Calculated properties

We ran rSCAN on Sn5SSe8Te [P3m1] (remark: doubtful: it includes the strain energy of another functional's geometry) and found that its formation energy from the elements is -0.38 eV per atom.
We ran r2SCAN meta-GGA on La3YSc2O6 [C2/m] and found that its volume is 20.0 A^3/atom.
When CsKHgPb [Ama2] is calculated with TASK (remark: doubtful), the directional harmonic mean hole mass ⟨1/mh*⟩⁻¹ is 1.577 m₀.
When Sr4Ir4Ga2PbGe [I4mm] is calculated with SCAN (remark: doubtful: it includes the strain energy of another functional's geometry), the formation energy from the elements is -0.52 eV per atom.
When Ti2Ni4ZnAl [P-3m1] (keeping the Hf2Ni4ZnAl lattice) is calculated with HSE06 hybrid DFT, the compression modulus is 107 GPa.
We ran optB88-vdW on Zr3S4Te2 [C2/m] and found that its mean density of states in a window of roughly ±0.2 eV centred on EF is 0.177 states/eV per atom.
When MgBe4SSe4 [R3m] is calculated with PET-OMat-S (machine-learned potential) (remark: without LO-TO splitting), the highest-frequency Γ mode without LO–TO splitting is 601 cm^-1.
When Y2Co5P2 [P4/mmm] (ε_biax = -3% in the (001) plane) is calculated with GGA-PBEsol, the lattice parameter a is 3.720 Å, the c-axis lattice parameter is 8.525 Å, the calculated density is 7.520 g/cm³, the mean nearest-neighbour distance is 2.320 Å, the distance from phosphorus to the closest atom in its first coordination shell is 2.116 Å and the longest P–X distance (X = first-shell neighbor) is 2.116 Å.
We ran r2SCAN meta-GGA on Co2Pd2Cu [I4mm] and found that its total magnetic moment per atom is 0.84 μ_B/atom.
We ran optPBE-vdW on AgNiCuAl [Pmmm] and found that its mean density of states in a window of roughly ±0.2 eV centred on EF is 0.451 states/eV per atom and its Fermi-surface average of vF is 5.903 10⁵ m/s.
When ordered Sc2S0.5Te2.5 [C2/m] is calculated with BEEF-vdW (remark: doubtful: it includes the strain energy of another functional's geometry), the formation energy from the elements is -1.22 eV per atom.
When Pb4SnS3Se2 [I4/mmm] (ε_biax = +3.6% in the (110) plane) is calculated with r2SCAN meta-GGA, the lattice parameter a is 4.332 Å, the c-axis lattice parameter is 31.22 Å, the calculated density is 6.817 g/cm³, the mean nearest-neighbour distance is 2.949 Å, the distance from tin to the closest atom in its first coordination shell is 2.998 Å and the longest Sn–X distance (X = first-shell neighbor) is 3.127 Å.
When TiCo4Al5 [P4/mmm] is calculated with r2SCAN meta-GGA, the mean density of states in a window of roughly ±0.2 eV centred on EF is 0.412 states/eV per atom.
When Hf3Pt [Pm-3n] (keeping the Ti3Pt lattice) is calculated with GGA-PBEsol, the mean density of states in a window of roughly ±0.2 eV centred on EF is 0.877 states/eV per atom.
We ran PET-OMat-S (machine-learned potential) on MgY2Zn2Cd2 [P-1] and found that its volume is 22.5 A^3/atom.
We ran vdW-DF-C09 on Re2MoSe2Te4 [P3m1] and found that its calculated bandgap is 0.00 eV.
Experiment gives Sr3Al2O6 (Pa-3) a formation enthalpy of -844.79 kcal/mol (298 K). When Sr3Al2O6 [R-3c] is calculated with MACE-MPA-0 (machine-learned potential), the formation energy from the elements is -2.89 eV per atom.
We ran SCAN on antifluorite K2ReCl6 [Fm-3m] (remark: not the ground state) and found that its calculated bandgap is 1.66 eV.
When ordered Mg0.25Zn0.75Se [P-4m2] is calculated with GGA-PBEsol, the CBM effective mass is 0.11 m₀.
We ran HSE06 hybrid DFT on BaAl2HfO6 [R-3] and found that its CBM effective mass is 0.57 m₀.
We ran PBEsol+DMFT on Mn2SnAl [P4/mmm] and found that its maximum dynamically screened moment of a d shell in the paramagnetic state is 2.165 μ_B and its maximum instantaneous local moment of a d shell is 2.721 μ_B.
We ran HSE12s on Ti8Ni3Ag [P4/mmm] and found that its volume is 15.1 A^3/atom.
We ran Stillinger-Weber (force field) on Cd2ZnSe2Te [P3m1] and found that its compression modulus is 54 GPa.
When PbS2 [P4/nmm] (keeping the NpS2 lattice) is calculated with HSE06 hybrid DFT, the calculated bandgap is 0.00 eV.